Simulation summary

Within PET-OMat-S (machine-learned potential), CuRu (Pm-3m) is found to have a bulk modulus B of 210 GPa.

Within PBEsol, Ni (Fm-3m) is found to have a bulk modulus B of 228 GPa. As measured, it has a bulk modulus of 183 GPa (fcc, polycrystal).

LaAlNb2O8 (Cm) was studied in MACE-MPA-0 (machine-learned potential) (remark: doubtful: it relaxed to a cell whose proportions differ from the given one's by over 8%), where its bulk modulus B equals 127 GPa.

TaMo3C4 (Pm-3m) was studied in MACE-MPA-0 (machine-learned potential), where its bulk modulus B equals 360 GPa.